{"compound": "Bi₂Ti", "space_group": "Fddd", "system": "(100) slab, 7.2 Å thick layer", "method": "DFT-PBEsol", "surface energy [J/m2]": 0.9}